Relaxed structures from a DFT study of Cu on Zn's site next to Na on Zn's site in ZnO (P63mc)

They can include metastable forms, forms that only their symmetry keeps from distorting, and reference structures, such as a clean host or a free molecule. Many lattices were held, and may come from another functional. Learned potentials proposed many of the starting structures, and made any amorphous part.

A supercell with the defect (1 Cu, 1 Na, 70 O and 68 Zn atoms, net moment 2 μB), relaxed in HSE06:
140
Lattice="0 11.2078 -5.2115 8.0885 -8.4059 -5.2115 -8.0885 -8.4059 -5.2115" pbc="T T T"
O 0.004 -9.514 -13.732
O 0.013 -3.741 -13.657
Na 0.031 -7.457 -13.041
Zn -1.638 -4.665 -13.029
Zn 1.658 -4.615 -13.029
Zn 0.004 -1.868 -13.026
Zn -3.239 -1.848 -13.026
Zn 3.249 -1.838 -13.017
O 0.018 -13.109 -11.05
O 1.619 -10.289 -11.053
O 3.236 -7.462 -11.071
O 1.629 -4.673 -11.066
O 4.843 0.921 -11.079
O -1.615 -10.292 -11.045
O -3.238 -7.472 -11.04
O -1.625 -4.652 -11.046
O -0.001 -1.871 -11.047
O 3.234 -1.866 -11.043
O -3.255 -1.831 -11.042
O -1.637 0.93 -11.047
O 1.617 0.927 -11.046
O -4.916 0.999 -11.027
O 0.011 -7.466 -10.855
Zn -0.02 -14.958 -10.411
Zn -1.607 -12.155 -10.43
Zn 1.622 -12.145 -10.421
Zn 0.001 -9.336 -10.417
Zn -1.611 -6.534 -10.419
Zn 1.62 -6.536 -10.388
Zn -3.241 -3.722 -10.433
Zn 0.005 -3.747 -10.429
Zn 3.242 -3.733 -10.418
Zn -4.88 -0.941 -10.412
Zn -1.612 -0.936 -10.417
Zn 1.617 -0.936 -10.414
Zn 4.856 -0.932 -10.413
Cu -6.492 1.856 -10.431
Zn -3.217 1.888 -10.406
Zn 0 1.87 -10.439
Zn 3.239 1.855 -10.411
Zn 6.436 1.876 -10.424
O -6.236 2.004 -8.615
O 3.227 -9.337 -8.458
O 4.848 -6.545 -8.454
O -6.451 -3.77 -8.454
O -3.238 -3.729 -8.451
O 0.007 1.871 -8.457
O 6.327 1.963 -8.513
O -1.605 4.672 -8.466
O 1.62 4.669 -8.458
O -1.613 -12.149 -8.446
O 1.621 -12.146 -8.444
O -0.002 -9.362 -8.418
O -3.242 -9.349 -8.433
O -4.858 -6.557 -8.438
O -1.635 -6.525 -8.42
O 1.642 -6.524 -8.404
O 6.456 -3.771 -8.443
O 0.006 -3.739 -8.449
O 3.235 -3.733 -8.442
O -4.857 -0.921 -8.447
O -1.616 -0.937 -8.44
O 1.616 -0.939 -8.435
O 4.853 -0.936 -8.438
O -3.182 1.878 -8.444
O 3.208 1.866 -8.439
O -4.815 4.711 -8.446
O 4.837 4.709 -8.439
Zn 0.002 -7.473 -7.863
Zn -4.869 -10.257 -7.847
Zn -1.616 -10.283 -7.82
Zn 1.62 -10.276 -7.813
Zn 4.844 -10.27 -7.837
Zn -3.229 -7.476 -7.822
Zn 3.242 -7.481 -7.804
Zn -4.842 -4.683 -7.828
Zn -1.618 -4.662 -7.824
Zn 1.622 -4.662 -7.801
Zn 4.842 -4.682 -7.813
Zn -6.482 -1.89 -7.824
Zn -3.24 -1.866 -7.823
Zn 0.001 -1.876 -7.821
Zn 3.243 -1.865 -7.814
Zn 6.481 -1.881 -7.824
Zn -4.787 0.94 -7.82
Zn -1.585 0.929 -7.812
Zn 1.612 0.931 -7.815
Zn 4.855 0.945 -7.819
Zn -3.214 3.747 -7.817
Zn 0.006 3.737 -7.826
Zn 3.24 3.732 -7.828
Zn -1.626 6.536 -7.84
Zn 1.616 6.531 -7.844
O 0.003 -7.476 -5.861
O 6.478 -7.464 -5.865
O -1.635 6.536 -5.87
O 1.625 6.544 -5.87
O 0.018 9.357 -5.855
O -6.451 -7.559 -5.82
O -3.234 -7.475 -5.84
O 3.247 -7.484 -5.828
O -4.86 -4.694 -5.846
O -1.622 -4.664 -5.844
O 1.623 -4.667 -5.822
O 4.855 -4.677 -5.833
O -3.246 -1.865 -5.847
O -0.005 -1.869 -5.841
O 3.238 -1.867 -5.83
O -1.614 0.937 -5.834
O 1.613 0.937 -5.831
O -3.233 3.74 -5.842
O -0.002 3.743 -5.845
O 3.236 3.741 -5.842
Zn -4.826 -6.54 -5.197
Zn -1.602 -6.536 -5.234
Zn 1.62 -6.55 -5.228
Zn 4.858 -6.545 -5.2
Zn -3.245 -3.736 -5.228
Zn -0.003 -3.738 -5.219
Zn 3.244 -3.735 -5.209
Zn -4.869 -0.927 -5.224
Zn -1.626 -0.935 -5.225
Zn 1.615 -0.935 -5.231
Zn 4.867 -0.934 -5.218
Zn -3.235 1.874 -5.217
Zn 0.001 1.88 -5.211
Zn 3.239 1.872 -5.219
Zn -1.617 4.68 -5.206
Zn 1.616 4.678 -5.218
Zn -0.013 7.445 -5.219
O -3.233 -3.725 -3.256
O -0.003 -3.736 -3.24
O 3.232 -3.711 -3.221
O -1.624 -0.93 -3.246
O 1.601 -0.938 -3.242
O 0.01 1.863 -3.225
Zn -0.022 -1.875 -2.634
Zn -1.622 0.939 -2.625
Zn 1.615 0.921 -2.64
Zn 0.003 3.744 -2.616
